PBEsol run on Nb₃Pt₄ (I4/mmm) finished: density of states within about 0.2 eV of the Fermi level = 0.639 states/eV per atom, shear modulus (Hill average) = 69.02 GPa, Young's modulus (Hill average) = 189.3 GPa, elastic constant C11 = 291.8 GPa, elastic constant C12 = 268.7 GPa, elastic constant C13 = 170.1 GPa
vdW-DF-C09 run on MgPt₅As (P4/mmm) finished: density of states within about 0.2 eV of the Fermi level = 0.430 states/eV per atom
PBEsol run on CaFe2Si2N (I4/mmm) finished: density of states within about 0.2 eV of the Fermi level = 0.422 states/eV per atom, spin polarisation near the Fermi level = -15.92 %, largest spin moment on one atom = 1.473 μB
optB88-vdW run on TaV₅ (Cmmm), in the unit cell of TaW₅ finished: density of states within about 0.2 eV of the Fermi level = 2.005 states/eV per atom